Simulation summary

Calculations on the (10-10) surface of IrCo [P63/mmc] (9.2 Å film) with SevenNet-0 (machine-learned potential) (remark: not the ground state) yield a specific surface energy of 2.09 J/m².
Calculations on a freestanding sheet of BN with PBE yield a lattice parameter along the a axis of 2.513 angstrom and a vertical distance between the top and bottom atoms of 0.000 angstrom.
With r2SCAN+rVV10, we obtain for a sheet of 1T-HfS2 [P-3m1] (1 layer) (remark: doubtful: it includes the strain energy of another functional's geometry) a formation energy from the elements of -1.82 eV per atom.
Calculations on InGaAlAs3(100) [Imm2] (thickness t = 8.2 Å) with PBEsol yield a specific surface energy of 0.66 J/m².